Relaxed structures from a DFT study of these cases, among others:
- the reaction Cr* + F* + Hacac(g) → Cr(acac)* + HF(g) at a top Cr atom (originally bonded to 5 F) on CrF3(01-12) at its fivefold site
- the reaction Cr(acac)* + 2 F* → Cr vacancy + CrF2(acac)(g) at a top Cr atom (originally bonded to 5 F) on CrF3(01-12) at its fivefold site
- the reaction Cr* + 3 F* → Cr vacancy + CrF3(g) at a top Cr atom (originally bonded to 5 F) on CrF3(01-12) at its fivefold site
- the reaction Cr* + 3 F* + Hacac(g) → Cr vacancy + CrF2(acac)(g) + HF(g) at a top Cr atom (originally bonded to 5 F) on CrF3(01-12) at its fivefold site
- the vacancy left by removing a top Cr atom (originally bonded to 5 F) and 3 F on CrF3(01-12) at its fivefold site
- the etch reaction CrF3(s) + Hacac(g) → CrF2(acac)(g) + HF(g) of bulk CrF3 (R-3c)
- the reaction Cr* + F* + Sn(acac)2(g) → Cr(acac)* + SnF(acac)(g) at a top Cr atom (originally bonded to 5 F) on CrF3(01-12) at its fivefold site
- the reaction Cr* + 3 F* + Sn(acac)2(g) → Cr vacancy + CrF2(acac)(g) + SnF(acac)(g) at a top Cr atom (originally bonded to 5 F) on CrF3(01-12) at its fivefold site

They can include metastable forms and reference structures, such as a clean host or a free molecule. Learned potentials proposed many of the starting structures, and made any amorphous part.

A slab (C5Cr30F89H7O2), relaxed in r2SCAN+rVV10 with the first 35 atoms held:
133
Lattice="11.023 0 0 0.7029 11.5167 0 0 0 30" pbc="T T F"
F 10.505 0.51 6
F 6.237 2.813 6
F 1.968 5.116 6
F 8.722 7.419 6
F 4.454 9.723 6
F 7.786 0.97 7.193
F 1.768 1.295 7.165
F 3.517 3.273 7.193
F 8.522 3.598 7.165
F 10.272 5.576 7.193
F 4.253 5.902 7.165
F 6.003 7.88 7.193
F 11.008 8.205 7.165
F 1.734 10.183 7.193
F 6.739 10.508 7.166
Cr 0.154 0.328 7.63
Cr 6.909 2.632 7.63
Cr 2.64 4.935 7.63
Cr 9.395 7.238 7.63
Cr 5.126 9.542 7.63
Cr 3.521 1.508 7.804
Cr 10.276 3.811 7.804
Cr 6.007 6.115 7.804
Cr 1.739 8.418 7.804
Cr 8.493 10.721 7.804
F 5.362 1.619 8.185
F 10.344 1.972 8.191
F 1.093 3.922 8.186
F 6.075 4.276 8.191
F 7.848 6.226 8.186
F 1.807 6.579 8.191
F 3.579 8.529 8.186
F 8.561 8.882 8.191
F 10.333 10.832 8.186
F 4.292 11.186 8.191
F 0.864 0.169 9.478
F 3.032 1.967 9.518
F 7.62 2.472 9.48
F 9.786 4.272 9.52
F 3.339 4.781 9.477
F 5.527 6.576 9.522
F 10.106 7.077 9.476
F 1.246 8.88 9.517
F 5.844 9.381 9.473
F 8.007 11.184 9.521
F 4.621 0.185 10.767
F 9.55 0.489 10.778
F 0.347 2.488 10.775
F 5.288 2.79 10.776
F 7.111 4.794 10.784
F 1.005 5.098 10.772
F 2.835 7.099 10.775
F 7.768 7.396 10.781
F 9.587 9.4 10.772
F 3.5 9.701 10.761
Cr 0.373 0.638 11.224
Cr 7.13 2.941 11.225
Cr 2.849 5.247 11.246
Cr 9.614 7.546 11.219
Cr 5.342 9.851 11.213
Cr 3.753 1.796 11.31
Cr 10.508 4.1 11.314
Cr 6.233 6.399 11.317
Cr 1.97 8.704 11.308
Cr 8.723 11.009 11.313
F 4.687 5.392 11.748
F 2.194 0.795 11.763
F 7.138 1.116 11.77
F 8.946 3.103 11.77
F 2.859 3.406 11.755
F 9.619 5.723 11.765
F 11.43 7.715 11.764
F 5.352 8.027 11.754
F 7.161 10.016 11.764
F 1.082 10.33 11.762
F 10.85 1.142 13.021
F 6.595 3.452 13.023
F 2.331 5.727 13.007
F 9.061 8.063 13.006
F 4.791 10.361 13.003
F 4.425 1.628 13.058
F 11.16 3.931 13.064
F 6.898 6.251 13.086
F 2.633 8.577 13.054
F 9.384 10.861 13.068
F 4.586 6.62 14.209
F 2.071 1.932 14.343
F 3.917 3.959 14.29
F 10.654 6.3 14.329
F 6.379 8.598 14.311
F 11.291 8.869 14.346
F 7.039 11.147 14.347
F 8.158 1.69 14.389
F 8.839 4.238 14.392
F 2.112 10.911 14.374
Cr 0.492 0.995 14.729
Cr 7.25 3.302 14.731
Cr 9.73 7.889 14.706
Cr 5.457 10.197 14.705
Cr 3.06 5.59 14.793
Cr 3.905 2.151 14.897
Cr 10.694 4.46 14.911
Cr 6.349 6.76 14.894
Cr 2.107 9.047 14.9
Cr 8.868 11.348 14.917
F 1.523 4.611 15.333
F 8.251 6.911 15.31
F 2.153 7.19 15.321
F 3.989 9.226 15.346
F 10.033 0.032 15.358
F 3.991 0.257 15.373
F 5.774 2.339 15.357
F 10.751 2.579 15.396
F 6.487 4.901 15.385
F 8.942 9.465 15.376
O 4.014 5.606 16.421
F 7.633 0.246 16.565
F 3.374 2.552 16.553
F 10.208 4.958 16.558
O 6.039 7.457 16.633
F 1.6 9.484 16.554
C 3.797 5.781 17.662
H 1.687 5.671 17.795
C 5.75 7.294 17.876
H 2.52 4.15 18.039
C 2.562 5.218 18.269
C 4.735 6.505 18.412
H 6.609 9.161 18.447
H 7.625 7.763 18.739
C 6.595 8.126 18.793
H 2.52 5.384 19.342
H 4.592 6.555 19.481
H 6.253 8.088 19.824

A slab (C5Cr30F89H7O2), relaxed in r2SCAN+rVV10 with the first 35 atoms held:
133
Lattice="11.023 0 0 0.7029 11.5167 0 0 0 30" pbc="T T F"
F 10.505 0.51 6
F 6.237 2.813 6
F 1.968 5.116 6
F 8.722 7.419 6
F 4.454 9.723 6
F 7.786 0.97 7.193
F 1.768 1.295 7.165
F 3.517 3.273 7.193
F 8.522 3.598 7.165
F 10.272 5.576 7.193
F 4.253 5.902 7.165
F 6.003 7.88 7.193
F 11.008 8.205 7.165
F 1.734 10.183 7.193
F 6.739 10.508 7.166
Cr 0.154 0.328 7.63
Cr 6.909 2.632 7.63
Cr 2.64 4.935 7.63
Cr 9.395 7.238 7.63
Cr 5.126 9.542 7.63
Cr 3.521 1.508 7.804
Cr 10.276 3.811 7.804
Cr 6.007 6.115 7.804
Cr 1.739 8.418 7.804
Cr 8.493 10.721 7.804
F 5.362 1.619 8.185
F 10.344 1.972 8.191
F 1.093 3.922 8.186
F 6.075 4.276 8.191
F 7.848 6.226 8.186
F 1.807 6.579 8.191
F 3.579 8.529 8.186
F 8.561 8.882 8.191
F 10.333 10.832 8.186
F 4.292 11.186 8.191
F 0.862 0.169 9.481
F 3.023 1.969 9.515
F 7.623 2.468 9.476
F 9.779 4.28 9.512
F 3.332 4.782 9.485
F 5.528 6.576 9.521
F 10.107 7.08 9.477
F 1.251 8.877 9.52
F 5.841 9.379 9.476
F 8.007 11.183 9.521
F 4.617 0.18 10.763
F 9.553 0.49 10.783
F 0.345 2.486 10.773
F 5.283 2.785 10.763
F 7.111 4.79 10.773
F 1.013 5.098 10.792
F 2.84 7.097 10.785
F 7.772 7.401 10.78
F 9.592 9.403 10.774
F 3.503 9.7 10.77
Cr 0.374 0.636 11.228
Cr 7.126 2.94 11.218
Cr 9.615 7.55 11.221
Cr 5.345 9.845 11.219
Cr 3.751 1.793 11.294
Cr 10.503 4.102 11.298
Cr 2.861 5.247 11.262
Cr 6.242 6.397 11.319
Cr 1.973 8.701 11.313
Cr 8.725 11.01 11.314
F 2.197 0.795 11.765
F 7.132 1.114 11.765
F 8.942 3.102 11.759
F 2.867 3.401 11.762
F 4.698 5.39 11.757
F 9.616 5.724 11.759
F 11.432 7.715 11.77
F 5.354 8.024 11.764
F 7.165 10.015 11.766
F 1.086 10.329 11.765
F 10.867 1.123 13.033
F 4.43 1.609 13.047
F 6.574 3.443 13.012
F 11.146 3.93 13.042
F 2.399 5.737 13.036
F 9.066 8.069 13.009
F 4.805 10.356 13.016
F 6.895 6.235 13.074
F 2.637 8.581 13.061
F 9.382 10.862 13.07
F 3.923 3.935 14.299
F 8.792 4.273 14.344
F 10.645 6.312 14.326
F 6.4 8.593 14.323
F 8.162 1.699 14.359
F 2.081 1.939 14.362
F 4.582 6.555 14.399
F 11.3 8.89 14.352
F 2.128 10.911 14.406
F 7.037 11.146 14.368
Cr 7.236 3.303 14.719
Cr 9.736 7.909 14.712
Cr 5.468 10.168 14.718
Cr 0.495 0.99 14.753
Cr 3.925 2.118 14.851
Cr 10.64 4.463 14.866
Cr 3.036 5.548 14.862
Cr 6.393 6.754 14.932
Cr 2.114 9.032 14.908
Cr 8.871 11.365 14.915
F 1.468 4.549 15.235
F 5.777 2.29 15.325
F 10.69 2.579 15.333
F 8.283 6.926 15.336
F 2.113 7.174 15.316
F 3.992 9.21 15.346
F 10.038 0.03 15.37
F 3.978 0.246 15.37
F 6.471 4.87 15.411
F 8.951 9.487 15.382
F 10.18 4.905 16.536
F 7.66 0.31 16.558
O 3.477 2.667 16.587
F 5.977 7.314 16.568
F 1.622 9.473 16.573
H 1.773 0.794 16.688
O 3.52 5.381 16.707
C 2.426 2.758 17.31
C 1.559 1.537 17.476
H 0.501 1.788 17.547
C 2.762 5.17 17.718
C 2.147 3.934 17.997
H 2.005 7.121 18.017
H 1.831 1.001 18.391
C 2.52 6.349 18.597
H 1.373 3.918 18.752
H 3.488 6.774 18.872
H 1.946 6.104 19.487

A slab (C5Cr30F89H7O2), relaxed in r2SCAN+rVV10 with the first 35 atoms held:
133
Lattice="11.023 0 0 0.7029 11.5167 0 0 0 30" pbc="T T F"
F 10.505 0.51 6
F 6.237 2.813 6
F 1.968 5.116 6
F 8.722 7.419 6
F 4.454 9.723 6
F 7.786 0.97 7.193
F 1.768 1.295 7.165
F 3.517 3.273 7.193
F 8.522 3.598 7.165
F 10.272 5.576 7.193
F 4.253 5.902 7.165
F 6.003 7.88 7.193
F 11.008 8.205 7.165
F 1.734 10.183 7.193
F 6.739 10.508 7.166
Cr 0.154 0.328 7.63
Cr 6.909 2.632 7.63
Cr 2.64 4.935 7.63
Cr 9.395 7.238 7.63
Cr 5.126 9.542 7.63
Cr 3.521 1.508 7.804
Cr 10.276 3.811 7.804
Cr 6.007 6.115 7.804
Cr 1.739 8.418 7.804
Cr 8.493 10.721 7.804
F 5.362 1.619 8.185
F 10.344 1.972 8.191
F 1.093 3.922 8.186
F 6.075 4.276 8.191
F 7.848 6.226 8.186
F 1.807 6.579 8.191
F 3.579 8.529 8.186
F 8.561 8.882 8.191
F 10.333 10.832 8.186
F 4.292 11.186 8.191
F 0.874 0.16 9.469
F 3.034 1.969 9.519
F 7.621 2.471 9.476
F 9.779 4.279 9.513
F 3.332 4.784 9.49
F 5.524 6.577 9.52
F 10.098 7.081 9.482
F 1.253 8.878 9.521
F 5.84 9.382 9.476
F 8.002 11.182 9.518
F 4.62 0.187 10.772
F 9.555 0.483 10.763
F 0.347 2.483 10.753
F 5.285 2.794 10.77
F 7.107 4.793 10.777
F 1.011 5.098 10.782
F 2.842 7.097 10.772
F 7.769 7.401 10.787
F 9.588 9.397 10.78
F 3.502 9.697 10.782
Cr 0.377 0.632 11.21
Cr 7.127 2.942 11.22
Cr 9.612 7.545 11.233
Cr 5.347 9.852 11.219
Cr 3.755 1.802 11.311
Cr 10.508 4.095 11.297
Cr 2.853 5.252 11.262
Cr 6.236 6.401 11.317
Cr 1.972 8.692 11.31
Cr 8.725 11.009 11.307
F 2.195 0.799 11.756
F 7.138 1.116 11.762
F 8.948 3.096 11.756
F 2.861 3.412 11.767
F 4.687 5.403 11.768
F 9.619 5.714 11.763
F 11.436 7.701 11.76
F 5.354 8.029 11.765
F 7.166 10.018 11.768
F 1.085 10.32 11.751
F 10.849 1.147 13
F 6.584 3.446 13.015
F 11.179 3.91 13.039
F 2.351 5.764 13.035
F 9.094 8.049 13.033
F 4.807 10.363 13.011
F 4.429 1.646 13.06
F 6.896 6.25 13.07
F 2.63 8.506 13.07
F 9.388 10.865 13.057
F 2.164 10.912 14.208
F 2.079 1.941 14.321
F 3.904 3.988 14.312
F 8.832 4.227 14.33
F 10.661 6.262 14.312
F 6.416 8.623 14.341
F 11.326 8.906 14.294
F 8.161 1.694 14.378
F 4.568 6.627 14.357
F 7.051 11.172 14.372
Cr 0.526 0.962 14.688
Cr 7.243 3.305 14.722
Cr 9.791 7.885 14.745
Cr 5.476 10.209 14.714
Cr 3.033 5.612 14.844
Cr 3.903 2.167 14.899
Cr 10.675 4.405 14.864
Cr 6.397 6.779 14.913
Cr 2.131 9.098 14.866
Cr 8.891 11.355 14.905
F 1.497 4.579 15.299
F 8.292 6.924 15.329
F 4 9.22 15.314
F 10.773 11.511 15.312
F 3.982 0.268 15.359
F 5.769 2.35 15.368
F 10.75 2.531 15.354
F 6.497 4.898 15.381
F 8.978 9.476 15.364
O 2.032 7.213 15.6
F 10.149 4.839 16.528
F 1.718 9.803 16.472
F 7.706 0.269 16.564
F 3.352 2.534 16.558
O 3.794 5.367 16.572
H 10.357 6.864 16.646
F 5.969 7.3 16.567
H 11.011 8.629 16.558
C 1.428 7.022 16.777
C 11.091 7.624 16.98
C 3.209 5.567 17.668
C 1.97 6.255 17.768
H 10.859 7.742 18.037
H 1.432 6.19 18.702
H 3.897 3.925 18.766
C 3.884 5.014 18.87
H 4.922 5.35 18.867
H 3.393 5.3 19.796

A molecule (C5CrF2H7O2, net moment 3 μB), relaxed in r2SCAN+rVV10:
17
C5CrF2H7O2
Cr 2.012 1.375 0.001
F 1.558 2.389 -1.367
F 3.794 1.411 0.164
O 1.649 -0.389 -0.493
C 0.492 -0.957 -0.526
C 0.491 -2.303 -1.172
C -0.675 -0.414 0.002
C -0.718 0.794 0.711
C -1.986 1.255 1.354
O 0.294 1.552 0.871
H -0.492 -2.765 -1.158
H 1.209 -2.947 -0.662
H 0.835 -2.201 -2.204
H -1.585 -0.989 -0.085
H -1.806 1.438 2.414
H -2.795 0.539 1.237
H -2.277 2.21 0.913

A molecule (C5CrF2H7O2, net moment 3 μB), relaxed in r2SCAN+rVV10:
17
C5CrF2H7O2
Cr 0.184 0.355 -2.4
F 0.586 -1.25 -3.116
F -0.126 2.1 -2.728
O -1.267 -0.093 -1.311
C -1.212 -0.257 -0.042
C -2.513 -0.624 0.595
C -0.056 -0.111 0.727
C 1.197 0.236 0.217
C 2.38 0.371 1.119
O 1.441 0.461 -1.021
H -2.418 -0.765 1.668
H -2.889 -1.54 0.136
H -3.244 0.159 0.389
H -0.137 -0.275 1.791
H 2.797 1.374 1.015
H 3.153 -0.33 0.801
H 2.125 0.187 2.159
